an isolated pair of neutral Ar and Pt atoms (lowest electronic state found, relative to the separate atoms) was studied in scalar-relativistic LDA (remark: not checked against measurements; lacks spin-orbit coupling, which matters here), where its V(r = 1 Å) equals 138.2 eV, its V(r = 1.1 Å) equals 86.38 eV, its V(r = 1.2 Å) equals 54.33 eV, its V(r = 1.3 Å) equals 33.92 eV, its V(r = 1.4 Å) equals 20.73 eV and its V(r = 1.5 Å) equals 12.21 eV.
Within scalar-relativistic LDA, an isolated pair of neutral Be and Ru atoms (lowest electronic state found, relative to the separate atoms) (remark: not checked against measurements) is found to have a V(r = 1.5 Å) of -1.040 eV, a V(r = 1.6 Å) of -2.173 eV and a V(r = 1.8 Å) of -3.092 eV.